First-principles data

Within r2SCAN-D4/SMD//B3LYP-D4, Si nitride Si-N bond cleavage by HF2⁻ (Si(OH)3-NHSiH3 cluster, aqueous phase) (plus 3 explicit H2O, etchant conc. 1 M, proceeding associatively) (remark: this method missed its lab check; ωB97M-V's Si-N barriers are far below those from measured etch rates) is found to have a ΔG‡ at 25 °C (maximum rise in G from the reactants or any prior minimum) of 39.0 kJ mol⁻¹ and a base-10 logarithm of the per-bond Eyring rate in s⁻¹ at 25 °C and an etchant concentration of 1 mol L⁻¹ of 6.0.
Within LC-ωPBE-D3(BJ)/SMD//B3LYP-D4, the aqueous cleavage of the Si-P bond of SiH2(OH)-PH2 (a cluster model of phosphorus-doped silicon) by F⁻ (plus 3 explicit H2O, etchant conc. 1 M, proceeding associatively) (remark: this method missed its lab check) is found to have a ΔG‡ at 25 °C (maximum rise in G from the reactants or any prior minimum) of 57.2 kJ mol⁻¹ and a base-10 logarithm of the per-bond Eyring rate in s⁻¹ at 25 °C and an etchant concentration of 1 mol L⁻¹ of 2.8.
the aqueous cleavage of the Hf-O bond of Hf(OH)3-OZr(OH)3 (a cluster model of doped or mixed HfO2) by HCl (1 M pre-complexed etchant, +3 explicit H2O, new metal-ligand bond forms first) was studied in LC-ωPBE-D3(BJ)/SMD//B3LYP-D4 (remark: this method missed its lab check; the metal has fewer neighbors than in many solids, so may react far more easily than its film; the metal may hold too few waters; ωB97M-V's barriers on metals are below measured ones; forms with a further bridge, which can be much lower, were left out), where its ΔG‡ at 25 °C (maximum rise in G from the reactants or any prior minimum) equals 77.9 kJ mol⁻¹ and its decadic logarithm of the Eyring–Polanyi rate per bond in s⁻¹ at 25 °C with the pre-formed etchant complex at 1 mol dm⁻³ equals -0.9.
Within ωB97M-V/SMD//B3LYP-D4, the aqueous cleavage of the Si-O bond of Si(OH)3-OSiH3 (a cluster model of SiO2) by HF with acetic acid (3 further explicit waters, etchant at 1 mol/L, its parts already together, an alternative to the lowest path found, associative path) (remark: this method missed its lab check) is found to have a ΔG‡ at 25 °C (maximum rise in G from the reactants or any prior minimum) of 46.2 kJ mol⁻¹.
Within PBE0-D3(BJ)/SMD//B3LYP-D4, the aqueous cleavage of the W-O bond of WO2(OH)-OWO2OH (a cluster model of WO3) by Cl⁻ (3 further explicit waters, etchant at 1 mol/L, a path on which the metal first binds the new group) (remark: this method missed its lab check; the metal has fewer neighbors than in many solids, so may react far more easily than its film; the metal may hold too few waters; ωB97M-V's barriers on metals are below measured ones; forms with a further bridge, which can be much lower, were left out) is found to have a ΔG‡ at 25 °C (maximum rise in G from the reactants or any prior minimum) of 39.2 kJ mol⁻¹ and a base-10 logarithm of the per-bond Eyring rate in s⁻¹ at 25 °C and an etchant concentration of 1 mol L⁻¹ of 5.9.
H3PO4 attack on a TiF3-OTi(OH)3 cluster representing TiO2 with Ti–O bond rupture in aqueous medium (3 additional explicit water molecules, 1 M etchant, pathway in which the metal first binds the incoming group) was studied in ωB97M-V/SMD//B3LYP-D4 (remark: this method missed its lab check; the metal has fewer neighbors than in many solids, so may react far more easily than its film; the metal may hold too few waters; ωB97M-V's barriers on metals are below measured ones; forms with a further bridge, which can be much lower, were left out), where its ΔG‡ at 25 °C (maximum rise in G from the reactants or any prior minimum) equals 37.3 kJ mol⁻¹ and its base-10 logarithm of the per-bond Eyring rate in s⁻¹ at 25 °C and an etchant concentration of 1 mol L⁻¹ equals 6.3.
F⁻-mediated splitting of NbO(OH)2-ONbO(OH)2 (Nb2O5 model cluster) at its Nb–O bond under aqueous conditions (3 addl. explicit H2O, 1 M etchant, alt. path (not lowest found), ligand association at the metal first) was studied in ωB97M-V/SMD//B3LYP-D4 (remark: this method missed its lab check; the metal has fewer neighbors than in many solids, so may react far more easily than its film; the metal may hold too few waters; ωB97M-V's barriers on metals are below measured ones; forms with a further bridge, which can be much lower, were left out), where its ΔG‡ at 25 °C (maximum rise in G from the reactants or any prior minimum) equals 60.2 kJ mol⁻¹.
the aqueous cleavage of the Si-Sn bond of SiH3-SnH3 (a cluster model of SiGeSn) by HF2⁻ (3 further explicit waters, etchant at 1 mol/L, associative path) was studied in DLPNO-CCSD(T)/CBS//B3LYP-D4 plus ωB97M-V/SMD solvation (remark: this method missed its lab check), where its ΔG‡ at 25 °C (maximum rise in G from the reactants or any prior minimum) equals 65.2 kJ mol⁻¹ and its base-10 logarithm of the per-bond Eyring rate in s⁻¹ at 25 °C and an etchant concentration of 1 mol L⁻¹ equals 1.4.
the HF-aided breaking of the Si-Si bond by H2O under aqueous conditions in silicon modeled as the cluster Si(SiH3)(OH)2-SiH3 (reactants plus 3 explicit H2O, etchant conc. 1 M, direct non-adduct route) was studied in ωB97M-V/C-PCM//B3LYP-D4 (remark: this method missed its lab check), where its ΔG‡ at 25 °C (maximum rise in G from the reactants or any prior minimum) equals 112.5 kJ mol⁻¹ and its base-10 logarithm of the per-bond Eyring rate in s⁻¹ at 25 °C and an etchant concentration of 1 mol L⁻¹ equals -6.9.
Within ωB97M-V/C-PCM//B3LYP-D4, HF-assisted hydrolysis of the Si–O bond in Si(CH3)3-OSiH3 (a low-k organosilicate cluster model) in aqueous solution (reactants plus 3 explicit H2O, etchant conc. 1 M, direct non-adduct route) (remark: this method missed its lab check) is found to have a ΔG‡ at 25 °C (maximum rise in G from the reactants or any prior minimum) of 118.7 kJ mol⁻¹ and a base-10 logarithm of the per-bond Eyring rate in s⁻¹ at 25 °C and an etchant concentration of 1 mol L⁻¹ of -8.0.
Within r2SCAN-D4/SMD//B3LYP-D4, the cleavage of the Si–C bond in SiF3-CH(SiH3)2 (model cluster for SiC or SiCO) by aqueous F⁻ (plus 3 explicit H2O, etchant conc. 1 M, proceeding associatively) (remark: this method missed its lab check) is found to have a Gibbs free energy barrier at 25 °C (largest rise from the reactants or any preceding minimum, including off-path minima) of 102.7 kJ mol⁻¹ and a base-10 logarithm of the per-bond Eyring rate in s⁻¹ at 25 °C and an etchant concentration of 1 mol L⁻¹ of -5.2.
Within ωB97M-V/SMD//B3LYP-D4, the aqueous cleavage of the In-O bond of In(OH)F(H2O)-OIn(OH)2(H2O) (a cluster model of In2O3) by acid hydrolysis with H3O⁺ (3 further explicit waters, etchant at 1 mol/L, hydrolysis) (remark: this method missed its lab check; the metal has fewer neighbors than in many solids, so may react far more easily than its film; the metal may hold too few waters; ωB97M-V's barriers on metals are below measured ones; forms with a further bridge, which can be much lower, were left out) is found to have a ΔG‡ at 25 °C (maximum rise in G from the reactants or any prior minimum) of 58.8 kJ mol⁻¹ and a base-10 logarithm of the per-bond Eyring rate in s⁻¹ at 25 °C and an etchant concentration of 1 mol L⁻¹ of 2.5.
the aqueous reaction of HF with Si(NHSiH3)(OH)2–NHSiH3 (a molecular model of silicon nitride) to cleave the Si–N linkage (3 extra explicit H2O, [etchant] = 1 M, associative alternative to the lowest pathway found) was studied in r2SCAN-D4/SMD//B3LYP-D4 (remark: this method missed its lab check; ωB97M-V's Si-N barriers are far below those from measured etch rates), where its ΔG‡ at 25 °C (maximum rise in G from the reactants or any prior minimum) equals 49.1 kJ mol⁻¹.
aqueous-phase scission of the hafnium–oxygen bond in Hf(OH)3-OHf(OH)3 (a molecular model for HfO2) by the HF2⁻ ion (2 additional explicit water molecules, 1 M etchant, pathway in which the metal first binds the incoming group) was studied in PBE0-D3(BJ)/SMD//B3LYP-D4 (remark: this method missed its lab check; the metal has fewer neighbors than in many solids, so may react far more easily than its film; the metal may hold too few waters; ωB97M-V's barriers on metals are below measured ones; forms with a further bridge, which can be much lower, were left out), where its ΔG‡ at 25 °C (maximum rise in G from the reactants or any prior minimum) equals 56.9 kJ mol⁻¹ and its base-10 logarithm of the per-bond Eyring rate in s⁻¹ at 25 °C and an etchant concentration of 1 mol L⁻¹ equals 2.8.
Within ωB97M-V/C-PCM//B3LYP-D4, the aqueous cleavage of the Ge-Sn bond of GeH2(OH)-SnH3 (a cluster model of GeSn) by water (3 further explicit waters, in pure water, direct path with no adduct) (remark: this method missed its lab check) is found to have a ΔG‡ at 25 °C (maximum rise in G from the reactants or any prior minimum) of 123.9 kJ mol⁻¹ and a log10 of the pseudo-first-order Eyring rate constant per bond in s⁻¹ at 25 °C in pure water of -8.9.
Within PBE0-D3(BJ)/SMD//B3LYP-D4, HF attack on a Si(GeH3)F2-GeH3 cluster representing SiGe with Si–Ge bond rupture in aqueous medium (plus 3 explicit H2O, etchant conc. 1 M, proceeding associatively) (remark: this method missed its lab check; ωB97M-V's barriers for Ge and SiGe are far above those from measured etch rates) is found to have a ΔG‡ at 25 °C (maximum rise in G from the reactants or any prior minimum) of 66.1 kJ mol⁻¹ and a base-10 logarithm of the per-bond Eyring rate in s⁻¹ at 25 °C and an etchant concentration of 1 mol L⁻¹ of 1.2.